crystal	symmetry	functional	frequency of the lowest Γ-point optical mode (negative values denote imaginary frequencies) [cm⁻¹]
AgHgBiS3	Cc	PET-OMAD-S (machine-learned potential)	33.42